Simulation summary

r2SCAN+rVV10 run on H:GaP(001)-2×2, neutral Be atom on Ga's site, 1.18 nm² periodic cell with one H atom on every dimer (remark: this method missed its lab check; may include the trapping of the dopant's carrier) finished: segregation energy from the tenth atomic layer to the second atomic layer (negative if favourable) = 0.09 eV, segregation energy from the tenth atomic layer to the fourth atomic layer (negative if favourable) = -0.11 eV, segregation energy from the tenth atomic layer to the sixth atomic layer (negative if favourable) = 0.03 eV, segregation energy from the tenth atomic layer to the eighth atomic layer (negative if favourable) = -0.01 eV